Simulation summary

Compound, Symmetry, Case, Functional, Result
AuAg₄, -, "(101̄1)-cut slab, ~10 Å slab cut parallel to {733} of the cubic parent structure, with Li occupying the outermost Ag sites", PBEsol, D(E) averaged from about 0.2 eV below to about 0.2 eV above E_F 0.255 states/eV per atom
corundum-type divanadium trioxide, -, "Pb on the vanadium site, substitution level 1/16", r²SCAN+rVV10, D(E) averaged from about 0.4 eV below to about 0.4 eV above E_F 0.417 states/eV per atom; spin polarization around the Fermi energy 99.37 %; net spin magnetisation per cell 29 μB; maximum atom-resolved spin moment 1.720 μB
ordered Mg₀.₅Hg₀.₅O, R3̄m, -, revPBE0, bulk modulus 96 GPa
GaAl₇P₄As₄, Cm, -, HSE06, calculated largest gap near E_F 2.102 eV; calculated E_LUMO − E_HOMO 2.102 eV
GeSiC, P3̄m1, "neutral Si antisite on the Ge site, 24-site supercell, all Δμ = 0 relative to the elemental phases", PBEsol, energy of formation -0.49 eV
Zr3V2C5, R-3m, -, r²SCAN, lattice parameter along the a axis 3.195 Å; c 38.55 Å
RuCo₅Al₆, Cmmm, "Ni on the Co site (site 3 of 3), 10% Ni-doped", r²SCAN, lattice parameter along the a axis 4.031 Å; b-axis lattice constant 12.10 Å; c 5.737 Å; average of the 14 shortest interatomic distances from the doping site 2.646 Å; volume change per atom 0.248 %
LaIr₃Pt₂, P6/mmm, -, rev-vdW-DF2, D(E) averaged from about 0.4 eV below to about 0.4 eV above E_F 0.847 states/eV per atom